{"formula": "HgNiLaH₂", "sg": "P6₃/mmc, No. 194", "xc": "DFT (r2SCAN)", "Fermi-level DOS projected onto H s states [per eV per atom of any kind]": 0.016}
{"formula": "Mg2IrH6", "sg": "Fm-3m", "xc": "DFT (r2SCAN)", "Fermi-level DOS projected onto H s states [per eV per atom of any kind]": 0.094}
{"formula": "Rh₂HoH₂", "sg": "P6/mmm, No. 191", "xc": "DFT (r2SCAN)", "Fermi-level DOS projected onto H s states [per eV per atom of any kind]": 0.016}